Relaxed structures from a DFT study of interstitial H in amorphous In-W-Zn oxide (In:W:Zn = 3:1:2)

They can include metastable forms and reference structures, such as a clean host or a free molecule. Learned potentials proposed many of the starting structures, and made any amorphous part.

A periodic cell (HIn30O95W10Zn20, charge +1), relaxed in r2SCAN:
156
Lattice="12.5461 0 0 0 12.5461 0 0 0 12.5461" pbc="T T T"
O 11.155 1.522 0.226
O 6.627 3.584 0.316
O 4.223 0.655 0.421
O 1.532 1.829 0.516
O 12.477 4.309 0.604
O 9.618 8.545 0.593
O 11.521 10.676 0.59
O 7.519 10.881 0.607
W 5.33 2.032 0.816
In 1.894 8.775 0.841
Zn 6.436 5.42 0.959
O 1.629 11.015 1.011
O 4.698 6.257 1.222
O 7.237 8.226 1.177
O 4.947 10.475 1.179
O 1.151 6.746 1.363
O 9.509 12.442 1.469
O 4.304 3.282 1.575
In 5.06 8.318 1.633
O 9.295 2.643 1.688
O 12.201 0.145 2.119
W 10.434 1.249 2.073
O 0.02 8.932 2.139
W 1.13 2.328 2.204
Zn 3.598 4.993 2.181
In 8.978 7.418 2.218
In 6.259 11.809 2.224
Zn 9.483 4.456 2.255
O 7.859 5.637 2.288
O 6.048 1.393 2.417
W 12.348 10.841 2.373
In 3.151 11.02 2.404
O 1.851 3.905 2.58
O 3.138 8.861 2.585
O 11.967 2.621 2.683
O 10.588 6.162 2.754
Zn 12.362 7.165 2.955
O 1.983 1.187 3.268
O 4.485 12.006 3.44
O 5.686 7.723 3.559
O 11.132 10.794 3.646
O 1.258 10.936 3.614
O 10.264 1.028 3.91
O 8.826 8.638 3.87
O 3.261 5.801 3.952
O 7.053 11.048 3.985
O 5.766 4.122 4.18
O 9.169 4.09 4.205
Zn 5.831 2.17 4.327
Zn 6.601 9.202 4.312
Zn 1.627 4.867 4.438
In 7.416 5.255 4.493
In 3.712 7.847 4.489
O 0.116 6.069 4.557
O 7.503 1.447 4.94
In 10.629 5.591 4.896
Zn 4.552 5.109 5.271
O 1.86 8.326 5.333
In 2.292 1.134 5.382
O 4.436 1.252 5.428
O 4.739 9.54 5.402
In 4.719 11.621 5.425
In 9.243 2.412 5.469
O 1.678 3.211 5.456
O 8.791 6.491 5.541
O 10.931 7.908 5.541
In 11.153 12.028 5.471
W 9.278 8.628 5.648
In 7.954 12.084 5.58
In 1.38 10.222 5.718
O 0.2 0.844 5.823
O 9.43 10.434 5.843
Zn 12.409 2.711 6.095
O 7.413 8.63 6.114
O 10.888 3.857 6.192
O 4.553 6.883 6.338
Zn 0.831 7.028 6.26
O 2.753 11.688 6.304
O 9.662 0.528 6.51
O 12.158 10.616 6.617
O 1.868 5.396 6.699
O 7.105 4.809 6.786
O 6.29 11.647 6.789
O 4.124 4.109 6.889
In 5.565 8.697 7.154
H 0.709 0.234 7.316
Zn 4.584 1.611 7.346
O 2.646 1.94 7.445
W 2.369 3.807 7.421
Zn 8.011 6.549 7.534
O 6.284 2.323 7.574
O 8.814 2.757 7.654
O 9.474 8.074 7.705
O 0.452 3.377 7.971
O 0.511 7.139 8.148
In 4.492 5.999 8.233
O 0.89 0.004 8.27
W 7.154 3.672 8.276
In 10.45 3.929 8.293
O 6.322 7.231 8.441
Zn 11.212 7.445 8.41
O 4.708 10.197 8.368
O 1.544 9.863 8.639
In 2.903 11.425 8.624
O 4.574 0.218 8.732
In 9.442 0.793 8.729
O 7.462 0.173 8.797
O 7.269 9.998 8.811
In 12.199 10.806 8.813
W 6.195 11.463 8.776
O 8.619 5.181 8.886
O 10.208 11.389 8.857
O 5.677 4.547 9.075
O 2.654 4.271 9.18
O 10.912 2.134 9.312
Zn 0.537 5.037 9.322
O 11.175 5.6 9.295
In 9.261 9.541 9.281
In 0.409 1.687 9.46
O 3.533 7.114 9.712
In 1.626 8.077 9.706
O 11.283 8.968 9.792
O 7.504 3.047 10.049
Zn 6.722 7.336 10.296
O 2.242 1.288 10.498
Zn 4.253 0.684 10.723
O 0.452 3.454 10.699
In 9.605 5.872 10.714
O 5.876 11.602 10.65
O 12.413 12.173 10.709
O 1.096 6.229 10.76
O 8.638 7.744 10.754
O 3.197 11.348 10.83
O 9.072 0.684 11.008
Zn 5.894 4.011 10.966
O 6.48 9.068 11.35
O 9.24 10.335 11.328
O 4.559 2.622 11.379
In 2.495 3.198 11.363
O 6.016 5.955 11.462
Zn 7.506 12.201 11.528
O 0.883 8.795 11.599
In 3.963 6.467 11.705
Zn 4.597 10.269 11.725
Zn 11.441 3.162 11.823
O 9.734 4.148 11.846
In 10.646 12.168 11.867
In 1.627 12.297 11.879
In 8.378 2.553 11.979
In 11.365 8.854 11.955
O 11.447 6.625 12.157
O 3.755 8.476 12.346
O 2.527 5.018 12.421
W 7.968 9.312 12.365
O 6.844 1.165 12.489
W 0.545 5.814 12.48

A periodic cell (HIn30O95W10Zn20, charge +1), relaxed in HSE06:
156
Lattice="12.5461 0 0 0 12.5461 0 0 0 12.5461" pbc="T T T"
O 11.187 1.504 0.237
O 6.646 3.594 0.292
O 4.242 0.682 0.459
O 1.577 1.861 0.54
O 12.473 4.493 0.468
O 9.601 8.573 0.622
O 11.559 10.658 0.554
O 7.529 10.884 0.644
W 5.35 2.046 0.811
Zn 6.441 5.427 0.942
In 1.917 8.743 0.915
O 1.65 10.979 0.978
O 4.694 6.257 1.233
O 7.231 8.226 1.176
O 4.975 10.483 1.199
O 1.133 6.75 1.371
O 9.532 12.454 1.49
O 4.354 3.299 1.595
In 5.074 8.318 1.643
O 9.346 2.647 1.675
O 12.215 0.125 2.097
W 10.465 1.255 2.063
W 1.185 2.352 2.213
In 8.964 7.424 2.228
O 0.014 8.947 2.169
Zn 9.448 4.454 2.274
Zn 3.706 4.996 2.298
O 7.847 5.65 2.301
In 6.262 11.817 2.256
O 6.078 1.391 2.393
W 12.366 10.837 2.368
In 3.182 11.028 2.367
O 12.015 2.64 2.607
O 1.882 3.935 2.562
O 3.172 8.884 2.604
O 10.56 6.164 2.766
Zn 12.348 7.111 2.91
O 1.993 1.22 3.303
O 4.488 11.988 3.45
O 5.678 7.732 3.56
O 11.171 10.813 3.646
O 1.283 10.952 3.568
O 10.325 1.071 3.898
O 8.802 8.622 3.881
O 3.265 5.808 4.023
O 7.075 11.042 3.977
O 5.768 4.139 4.211
O 9.156 4.087 4.216
Zn 5.839 2.169 4.329
Zn 6.614 9.199 4.323
Zn 1.62 4.859 4.432
In 7.425 5.254 4.505
In 3.742 7.864 4.504
O 0.104 6.048 4.553
O 7.513 1.424 4.917
In 10.622 5.58 4.898
Zn 4.575 5.132 5.325
O 1.893 8.348 5.289
In 2.295 1.159 5.412
O 4.43 1.24 5.42
In 9.244 2.389 5.436
O 4.766 9.551 5.409
In 4.701 11.618 5.436
O 1.683 3.254 5.5
O 8.798 6.478 5.543
O 10.904 7.904 5.521
In 11.173 12.029 5.48
W 9.273 8.622 5.649
In 1.391 10.233 5.637
In 7.943 12.068 5.574
O 0.216 0.836 5.822
O 9.437 10.416 5.825
Zn 12.419 2.701 6.13
O 7.415 8.61 6.121
O 10.881 3.835 6.175
Zn 0.838 7.04 6.199
O 2.749 11.667 6.31
O 4.551 6.927 6.369
O 9.655 0.504 6.477
O 12.209 10.619 6.596
O 7.061 4.858 6.794
O 6.284 11.658 6.783
O 4.064 4.202 6.937
O 1.724 5.397 6.923
In 5.581 8.719 7.157
H 0.739 0.195 7.327
Zn 4.576 1.564 7.348
O 2.666 1.944 7.433
O 6.221 2.387 7.547
W 2.351 3.804 7.489
Zn 7.996 6.57 7.545
O 8.744 2.765 7.584
O 9.455 8.096 7.703
O 0.465 3.261 8.002
O 0.446 7.575 7.964
In 10.361 3.902 8.244
W 7.127 3.692 8.253
In 4.514 6.041 8.25
O 0.909 12.501 8.271
Zn 11.194 7.459 8.37
O 4.732 10.208 8.371
O 6.317 7.271 8.467
O 4.581 0.204 8.75
In 9.442 0.737 8.693
In 2.926 11.409 8.666
O 7.459 0.191 8.766
O 7.296 10.032 8.799
In 12.21 10.747 8.784
O 10.233 11.352 8.833
W 6.212 11.47 8.78
O 8.605 5.174 8.88
O 1.561 9.925 8.96
O 5.678 4.581 9.078
O 10.885 2.093 9.176
O 2.656 4.129 9.248
O 11.164 5.583 9.154
In 9.267 9.528 9.31
Zn 0.393 4.739 9.391
In 0.359 1.573 9.492
In 1.582 7.983 9.649
O 3.494 7.081 9.719
O 11.279 8.981 9.857
O 7.472 3.041 10.001
Zn 6.755 7.333 10.32
O 2.247 1.276 10.519
O 0.937 6.138 10.56
O 5.926 11.595 10.633
Zn 4.244 0.718 10.727
O 0.401 3.274 10.732
In 9.664 5.884 10.675
O 8.662 7.737 10.746
O 12.423 12.196 10.726
O 3.254 11.388 10.88
O 9.102 0.682 11.004
Zn 5.875 4.018 10.956
In 2.468 3.213 11.348
O 9.207 10.355 11.336
O 4.535 2.647 11.416
O 6.509 9.082 11.367
O 5.994 5.969 11.466
Zn 7.536 12.204 11.542
In 3.973 6.503 11.717
O 0.865 8.322 11.749
O 9.72 4.124 11.753
Zn 4.617 10.281 11.754
In 8.361 2.561 11.905
Zn 11.425 3.185 11.913
In 10.666 12.172 11.88
In 1.648 12.3 11.875
In 11.349 8.835 11.978
O 11.341 6.641 12.067
O 2.458 5.124 12.268
O 6.836 1.192 12.445
W 0.539 5.987 12.365
O 3.772 8.49 12.383
W 7.969 9.336 12.392

A periodic cell (HIn30O95W10Zn20, charge +1), relaxed in r2SCAN:
156
Lattice="12.5461 0 0 0 12.5461 0 0 0 12.5461" pbc="T T T"
O 4.092 0.745 0.192
O 6.928 1.072 0.286
O 10.967 1.458 0.252
O 6.695 3.532 0.336
O 1.49 2.237 0.443
O 11.637 10.712 0.448
O 7.734 10.906 0.393
O 9.693 8.562 0.578
W 5.318 2.137 0.675
Zn 6.526 5.489 0.823
O 12.34 4.423 0.858
In 2.023 8.835 1.14
O 1.132 6.811 1.198
O 7.279 8.4 1.219
O 5.131 10.731 1.228
O 1.786 11.035 1.199
O 4.809 6.282 1.332
O 9.383 2.749 1.691
O 4.447 3.293 1.68
In 5.185 8.385 1.779
In 3.51 12.137 1.835
O 9.072 0.055 1.97
In 6.8 11.943 2.018
O 7.896 5.745 2.133
O 12.531 8.923 2.121
O 11.934 0.084 2.167
W 10.355 1.241 2.173
W 1.324 2.531 2.165
In 9.015 7.535 2.227
Zn 9.475 4.538 2.262
O 5.459 1.049 2.381
W 12.223 10.786 2.511
O 2.076 4.067 2.607
Zn 4.152 4.978 2.626
O 12.193 2.604 2.839
O 10.551 6.219 2.762
Zn 12.382 7.057 2.833
O 3.362 8.714 2.778
O 2.26 1.194 2.978
H 3.466 10.231 3.375
O 10.815 10.702 3.552
O 3.561 11.195 3.63
O 5.931 7.456 3.742
O 0.883 10.89 3.809
O 8.692 8.676 3.915
O 10.286 1.456 3.984
O 6.747 11.136 3.999
O 5.689 4.192 4.09
Zn 5.7 2.169 4.173
O 8.958 4.272 4.202
O 3.363 5.746 4.191
In 7.241 5.604 4.273
Zn 1.646 4.856 4.44
Zn 6.626 9.16 4.401
O 0.089 6.044 4.491
In 3.76 7.75 4.649
O 7.418 1.477 4.747
In 10.559 5.631 4.889
Zn 12.144 2.494 4.989
O 0.088 0.676 5.347
O 4.372 1.119 5.274
In 4.738 11.517 5.293
In 2.172 0.937 5.363
O 1.533 3.053 5.356
O 1.871 8.292 5.356
In 9.03 2.574 5.458
Zn 4.672 5.039 5.535
O 10.863 7.886 5.479
O 4.853 9.413 5.461
O 8.714 6.551 5.586
In 11.072 11.898 5.593
In 7.854 12.155 5.558
W 9.236 8.636 5.697
In 1.381 10.163 5.845
O 9.32 10.477 5.834
O 10.954 3.741 5.942
Zn 0.817 6.974 6.199
O 7.41 8.639 6.243
O 2.81 11.593 6.287
O 9.554 0.586 6.433
O 1.762 5.245 6.52
O 4.463 6.808 6.549
O 12.042 10.38 6.576
O 7.018 4.794 6.785
O 6.218 11.727 6.78
O 4.019 3.857 6.878
Zn 4.606 1.65 7.215
O 2.556 1.829 7.343
W 2.201 3.667 7.293
In 5.531 8.643 7.295
O 6.373 2.306 7.533
Zn 7.929 6.538 7.516
O 8.923 2.888 7.682
O 9.52 8.109 7.699
O 0.472 3.349 8.139
In 10.852 3.709 8.08
O 0.578 7.073 8.112
O 0.953 12.345 8.176
W 7.17 3.707 8.285
In 4.325 5.911 8.431
Zn 11.269 7.456 8.358
O 4.68 10.231 8.373
O 6.265 7.162 8.504
O 1.589 9.775 8.47
In 2.858 11.469 8.505
O 4.542 0.281 8.726
In 9.407 0.816 8.674
In 12.204 10.77 8.682
O 10.198 11.415 8.708
O 7.437 0.189 8.81
O 7.232 10.042 8.796
W 6.133 11.509 8.757
O 2.621 4.469 9.025
O 8.334 5.301 9.014
O 11.097 5.535 9.042
O 5.579 4.413 9.05
In 9.272 9.596 9.188
In 0.456 1.404 9.292
O 11.008 1.995 9.306
Zn 0.598 5.292 9.268
In 1.717 8.161 9.692
O 11.352 8.966 9.738
O 3.613 7.235 9.872
O 7.498 2.995 10.081
O 2.201 1.558 10.341
Zn 6.788 7.253 10.298
In 9.661 5.796 10.602
O 5.809 11.61 10.649
O 12.338 12.094 10.597
Zn 3.898 0.622 10.7
O 1.058 6.52 10.758
O 8.668 7.728 10.804
O 3.112 11.273 10.781
Zn 5.975 4.039 10.919
O 9.009 0.665 10.993
O 0.366 4.089 10.999
In 2.448 3.378 11.17
O 9.353 10.28 11.21
O 6.515 9.027 11.341
O 4.593 2.726 11.485
O 5.986 5.932 11.481
Zn 7.401 12.271 11.457
O 1.044 9.113 11.659
In 1.268 11.246 11.744
O 9.769 4.125 11.803
Zn 4.68 10.302 11.782
In 10.61 12.127 11.777
In 3.963 6.572 11.873
In 11.455 8.803 11.912
In 8.469 2.525 11.996
Zn 11.497 3.163 12.018
O 11.414 6.611 12.038
W 8.076 9.241 12.242
O 2.519 5.095 12.312
W 0.51 5.723 12.39
O 3.852 8.585 12.542

A periodic cell (HIn30O95W10Zn20, charge +1), relaxed in HSE06:
156
Lattice="12.5461 0 0 0 12.5461 0 0 0 12.5461" pbc="T T T"
O 3.883 8.567 0.009
O 6.929 1.085 0.181
O 4.101 0.728 0.304
O 10.993 1.403 0.345
O 11.622 10.681 0.348
O 6.676 3.524 0.354
O 7.792 10.907 0.41
O 1.541 2.163 0.495
O 9.71 8.595 0.489
W 5.343 2.093 0.736
Zn 6.547 5.474 0.811
O 12.368 4.397 0.892
In 2.054 8.807 1.132
O 1.789 10.987 1.147
O 1.225 6.722 1.177
O 7.295 8.452 1.192
O 4.842 6.283 1.342
O 5.139 10.733 1.257
O 9.392 2.804 1.617
O 4.452 3.29 1.662
In 5.214 8.368 1.775
In 3.458 12.039 1.835
O 0.021 8.806 1.898
In 6.815 11.907 2.009
O 8.91 0.192 2.137
O 7.914 5.84 2.106
W 10.277 1.282 2.24
W 1.372 2.463 2.209
In 9.065 7.633 2.186
Zn 9.426 4.574 2.276
O 11.612 12.451 2.291
O 5.614 1.109 2.394
W 11.955 10.6 2.361
O 2.082 4.008 2.649
Zn 4.184 4.981 2.642
O 12.234 2.454 2.801
O 10.534 6.265 2.757
Zn 12.389 7.011 2.777
O 3.392 8.708 2.77
O 10.442 10.111 2.943
O 2.27 1.125 3.027
H 3.451 10.172 3.377
O 3.445 11.136 3.656
O 5.915 7.478 3.756
O 0.444 10.693 3.812
O 8.583 8.589 3.945
O 10.241 1.693 3.993
O 6.715 11.179 4.008
O 5.723 4.257 4.076
Zn 5.699 2.219 4.211
O 8.925 4.361 4.209
In 7.245 5.715 4.221
O 3.354 5.77 4.181
Zn 1.627 4.86 4.433
Zn 6.613 9.199 4.413
O 0.078 6.072 4.49
In 3.766 7.761 4.651
O 7.395 1.556 4.83
In 10.544 5.684 4.88
Zn 12.073 2.448 5.011
O 4.33 1.12 5.282
In 4.702 11.535 5.279
O 1.452 3.047 5.357
O 10.835 7.922 5.408
O 1.924 8.34 5.406
O 0.013 0.64 5.509
In 2.114 0.977 5.475
In 8.971 2.684 5.5
Zn 4.684 5.078 5.519
O 4.854 9.435 5.459
In 7.854 12.206 5.521
O 8.704 6.589 5.646
W 9.241 8.681 5.669
In 1.327 10.223 5.657
O 9.415 10.528 5.702
O 10.911 3.794 5.941
Zn 0.844 7.019 6.204
In 11.085 11.928 6.247
O 7.442 8.753 6.259
O 2.763 11.589 6.265
O 9.474 0.673 6.471
O 1.81 5.286 6.478
O 4.5 6.815 6.551
O 4.011 3.745 6.715
O 12.139 10.253 6.723
O 7.024 4.789 6.818
O 6.215 11.778 6.754
Zn 4.6 1.656 7.204
W 2.258 3.747 7.28
In 5.574 8.692 7.277
O 2.478 1.874 7.425
Zn 7.937 6.541 7.518
O 6.367 2.328 7.591
O 8.924 2.965 7.738
O 9.566 8.211 7.664
O 0.49 3.474 8.139
In 10.88 3.739 8.054
O 0.577 7.085 8.125
O 0.983 12.296 8.188
W 7.153 3.73 8.312
Zn 11.276 7.497 8.386
O 4.719 10.25 8.357
In 4.4 5.996 8.452
O 6.283 7.22 8.494
In 2.899 11.439 8.492
O 10.324 11.504 8.465
O 4.548 0.277 8.697
In 9.397 0.909 8.712
O 1.666 9.787 8.734
O 7.259 10.096 8.729
W 6.155 11.549 8.731
O 7.469 0.204 8.798
In 12.319 10.7 8.818
O 2.706 4.518 8.92
O 5.551 4.429 9.045
O 11.057 5.558 9.043
In 0.579 1.47 9.13
O 8.261 5.365 9.076
In 9.309 9.741 9.072
O 11.108 1.967 9.159
Zn 0.56 5.261 9.279
In 1.766 8.073 9.732
O 11.29 9 9.787
O 3.648 7.21 9.924
O 7.485 3.022 10.095
O 2.203 1.548 10.346
Zn 6.833 7.162 10.291
In 9.651 5.775 10.611
O 5.867 11.624 10.609
O 12.373 12.038 10.603
Zn 3.947 0.655 10.711
O 1.054 6.449 10.752
O 3.199 11.315 10.812
Zn 5.904 3.981 10.924
O 8.645 7.658 10.9
O 9.089 0.707 10.961
O 0.402 4.033 11.053
O 9.195 10.367 11.069
In 2.449 3.277 11.311
O 6.523 9.027 11.321
Zn 7.494 12.231 11.44
O 4.59 2.625 11.49
O 5.969 5.885 11.472
O 1.082 9.064 11.648
O 9.798 4.068 11.72
In 1.341 11.188 11.689
Zn 4.723 10.302 11.775
In 10.671 12.175 11.77
In 3.992 6.549 11.909
In 11.533 8.72 11.929
In 8.433 2.548 11.996
Zn 11.493 3.135 12.096
O 11.467 6.57 12.083
W 8.085 9.239 12.18
O 2.56 5.059 12.291
W 0.548 5.661 12.403

A periodic cell (HIn30O95W10Zn20, charge +1), relaxed in r2SCAN:
156
Lattice="12.5461 0 0 0 12.5461 0 0 0 12.5461" pbc="T T T"
O 6.915 1.153 0.022
O 2.563 4.951 0.095
O 11.259 1.535 0.278
O 6.639 3.59 0.298
O 4.305 0.66 0.503
O 9.645 8.472 0.541
O 7.562 10.848 0.535
O 1.535 1.685 0.646
O 11.486 10.684 0.745
O 12.293 4.344 0.835
In 1.84 8.778 0.828
W 5.4 2.037 0.876
Zn 6.383 5.416 0.939
O 7.243 8.232 1.143
O 1.624 11.029 1.061
O 4.694 6.299 1.181
O 1.062 6.744 1.248
O 4.962 10.478 1.172
O 9.49 12.472 1.476
O 9.372 2.69 1.587
O 4.364 3.287 1.621
In 5.036 8.334 1.608
Zn 3.481 5.01 2.03
W 10.434 1.249 2.111
In 8.939 7.414 2.198
O 0.02 8.938 2.242
In 6.304 11.785 2.179
O 12.202 0.244 2.255
Zn 9.456 4.456 2.252
O 7.813 5.63 2.284
W 1.087 2.088 2.363
O 6.118 1.398 2.496
W 12.36 10.813 2.502
In 3.148 11.023 2.46
O 1.85 3.671 2.615
O 3.12 8.861 2.575
O 10.531 6.144 2.72
Zn 12.339 7.081 2.836
O 11.989 2.603 3.065
O 2.051 1.048 3.411
O 5.678 7.778 3.545
O 4.585 11.93 3.464
O 1.259 10.941 3.644
O 3.235 5.797 3.837
O 11.118 10.873 3.753
O 9.952 1.173 3.868
O 8.967 8.628 3.867
O 7.189 11.052 3.928
O 5.734 4.098 4.18
O 9.113 4.061 4.209
Zn 5.577 2.171 4.268
Zn 1.613 4.838 4.322
Zn 6.557 9.258 4.325
In 7.38 5.23 4.491
O 0.078 6.021 4.454
In 3.688 7.843 4.466
In 10.598 5.579 4.853
Zn 12.232 2.627 5.151
Zn 4.501 5.122 5.206
O 7.308 1.537 5.264
O 1.851 8.299 5.343
O 1.563 3.155 5.434
O 4.739 9.545 5.433
O 4.333 1.259 5.507
In 9.258 2.445 5.545
O 8.767 6.49 5.506
In 4.704 11.654 5.478
In 2.141 1.03 5.634
In 8.024 12 5.566
O 0.042 0.823 5.662
O 10.959 7.795 5.652
W 9.296 8.565 5.654
In 11.203 11.848 5.732
O 9.465 10.37 5.917
O 10.982 3.789 6.053
O 7.422 8.639 6.07
H 6.932 1.745 6.183
Zn 0.69 7.033 6.175
In 1.502 10.049 6.219
O 4.546 6.822 6.321
O 1.865 5.452 6.397
O 2.789 11.656 6.359
O 9.631 0.51 6.475
O 4.051 3.907 6.705
O 7.215 4.751 6.75
O 12.137 10.376 6.78
O 6.338 11.703 6.762
In 5.572 8.709 7.173
W 2.291 3.936 7.254
Zn 4.562 1.817 7.401
O 6.425 2.308 7.512
Zn 8 6.549 7.527
O 2.502 2.008 7.595
O 9.439 8.044 7.718
O 8.996 2.799 7.764
O 0.504 3.62 8.109
In 10.841 3.782 8.194
O 0.572 7.097 8.153
W 7.227 3.724 8.328
In 4.449 6.025 8.271
Zn 11.24 7.458 8.347
O 4.753 10.282 8.347
O 6.312 7.223 8.408
O 1.058 12.336 8.393
O 1.704 9.771 8.478
O 4.629 0.328 8.743
In 2.957 11.479 8.686
O 7.547 0.199 8.792
In 9.551 0.822 8.797
O 7.286 10.043 8.779
O 10.249 11.409 8.765
W 6.239 11.536 8.771
O 2.734 4.691 8.888
In 12.269 10.809 8.928
In 0.724 1.665 9.045
O 5.617 4.448 8.961
O 8.412 5.245 8.977
O 11.139 5.583 9.163
In 9.289 9.587 9.218
O 11.209 2.032 9.329
Zn 0.662 5.319 9.357
O 3.674 7.32 9.706
In 1.705 8.137 9.729
O 11.293 8.952 9.735
O 7.463 3.01 10.068
Zn 6.68 7.296 10.284
O 2.101 1.398 10.606
In 9.626 5.87 10.63
O 5.918 11.637 10.641
Zn 4.26 0.72 10.75
O 8.593 7.738 10.753
O 12.348 11.87 10.839
Zn 5.826 3.99 10.93
O 1.412 6.388 10.896
O 3.24 11.448 10.871
O 9.128 0.707 11.026
O 0.533 4.015 11.044
O 6.466 9.06 11.32
O 9.313 10.298 11.305
O 4.536 2.596 11.432
O 5.886 5.908 11.38
O 0.873 9.02 11.549
Zn 7.547 12.214 11.538
In 2.45 3.101 11.722
O 9.779 4.107 11.688
In 3.838 6.49 11.682
Zn 4.619 10.277 11.729
Zn 11.482 3.136 11.82
O 11.49 6.579 11.926
In 11.368 8.931 11.911
In 1.548 12.232 11.875
In 8.403 2.581 11.994
In 10.647 12.162 11.974
O 3.703 8.512 12.34
W 7.992 9.253 12.295
W 0.464 5.658 12.426

A periodic cell (HIn30O95W10Zn20, charge +1), relaxed in HSE06:
156
Lattice="12.5461 0 0 0 12.5461 0 0 0 12.5461" pbc="T T T"
O 2.565 4.977 0.076
O 11.28 1.533 0.285
O 6.646 3.59 0.291
O 4.312 0.683 0.492
O 9.643 8.479 0.549
O 7.566 10.84 0.552
O 1.549 1.687 0.656
O 11.483 10.694 0.735
O 12.294 4.383 0.841
In 1.831 8.785 0.822
W 5.407 2.041 0.863
Zn 6.383 5.404 0.954
O 1.635 11.03 1.032
O 7.247 8.235 1.147
O 4.705 6.309 1.182
O 1.05 6.762 1.22
O 4.965 10.479 1.18
O 9.502 12.492 1.49
O 9.399 2.693 1.565
O 4.393 3.293 1.617
In 5.025 8.339 1.612
Zn 3.487 5.021 2.028
W 10.447 1.259 2.109
O 12.206 0.249 2.244
In 8.936 7.42 2.201
O 0.012 8.954 2.232
In 6.288 11.768 2.208
Zn 9.433 4.453 2.261
O 7.812 5.642 2.305
W 1.1 2.081 2.365
In 3.143 11.008 2.446
O 6.109 1.375 2.473
W 12.361 10.819 2.49
O 1.861 3.654 2.609
O 3.106 8.863 2.566
O 10.515 6.152 2.727
Zn 12.321 7.082 2.817
O 12.01 2.599 3.05
O 2.049 1.053 3.42
O 5.638 7.814 3.541
O 4.571 11.885 3.476
O 1.258 10.957 3.587
O 11.139 10.883 3.747
O 3.227 5.809 3.84
O 9.973 1.213 3.854
O 8.953 8.612 3.879
O 7.186 11.053 3.939
O 9.119 4.049 4.218
O 5.752 4.108 4.206
Zn 5.584 2.172 4.263
Zn 1.605 4.838 4.317
Zn 6.557 9.254 4.349
O 0.065 6.028 4.449
In 7.405 5.21 4.509
In 3.68 7.858 4.468
In 10.601 5.564 4.841
Zn 12.234 2.593 5.148
Zn 4.5 5.14 5.204
O 7.315 1.53 5.268
O 1.555 3.144 5.432
O 1.868 8.325 5.373
O 4.33 1.238 5.498
In 9.257 2.432 5.547
O 8.79 6.479 5.499
O 4.74 9.541 5.458
In 4.692 11.641 5.489
In 2.144 1.021 5.637
In 8.015 11.985 5.578
O 0.053 0.794 5.667
O 10.948 7.813 5.66
W 9.294 8.551 5.654
In 11.21 11.827 5.735
O 9.461 10.35 5.906
O 10.982 3.769 6.037
O 7.424 8.608 6.082
H 6.941 1.746 6.177
Zn 0.7 7.034 6.162
O 4.533 6.824 6.344
In 1.518 10.029 6.317
O 9.63 0.487 6.446
O 1.848 5.436 6.391
O 2.784 11.647 6.369
O 4.031 3.879 6.665
O 7.236 4.762 6.755
O 12.152 10.394 6.809
O 6.33 11.706 6.762
W 2.3 3.931 7.23
In 5.574 8.709 7.177
Zn 4.569 1.801 7.388
O 6.428 2.332 7.505
Zn 7.99 6.564 7.541
O 2.494 2.007 7.587
O 9.432 8.053 7.724
O 8.994 2.804 7.756
O 0.52 3.618 8.114
O 0.56 7.109 8.146
In 10.858 3.753 8.166
W 7.224 3.736 8.32
In 4.445 6.046 8.293
O 4.768 10.287 8.349
O 6.294 7.241 8.425
Zn 11.232 7.462 8.358
O 1.087 12.319 8.444
O 1.716 9.769 8.516
In 2.977 11.471 8.711
O 7.546 0.196 8.781
O 4.636 0.326 8.75
In 9.548 0.81 8.787
O 2.749 4.691 8.843
O 7.301 10.063 8.773
O 10.249 11.408 8.767
W 6.248 11.536 8.774
O 5.618 4.456 8.932
In 12.264 10.825 8.95
In 0.747 1.663 9.027
O 8.381 5.253 8.99
O 11.114 5.557 9.13
O 11.228 1.984 9.232
In 9.293 9.596 9.221
Zn 0.642 5.304 9.335
O 3.64 7.303 9.729
In 1.683 8.118 9.734
O 11.284 8.967 9.747
O 7.457 3.021 10.05
Zn 6.706 7.279 10.296
O 2.085 1.421 10.618
In 9.626 5.854 10.613
O 5.938 11.625 10.627
Zn 4.247 0.753 10.738
O 8.605 7.71 10.777
Zn 5.824 3.99 10.915
O 1.369 6.367 10.864
O 3.245 11.472 10.878
O 12.35 11.856 10.857
O 9.144 0.708 11.027
O 0.528 4.017 11.07
O 6.492 9.056 11.328
O 9.292 10.291 11.303
O 4.517 2.621 11.441
O 5.864 5.901 11.37
O 0.855 8.982 11.554
Zn 7.56 12.21 11.553
In 2.436 3.116 11.738
O 9.768 4.097 11.661
In 3.852 6.503 11.698
Zn 4.612 10.293 11.742
Zn 11.476 3.168 11.885
O 11.482 6.571 11.918
In 11.357 8.939 11.916
In 1.549 12.245 11.865
In 8.395 2.584 11.968
In 10.661 12.182 11.982
W 7.994 9.255 12.309
W 0.457 5.673 12.407
O 3.699 8.517 12.351
O 6.903 1.176 12.531
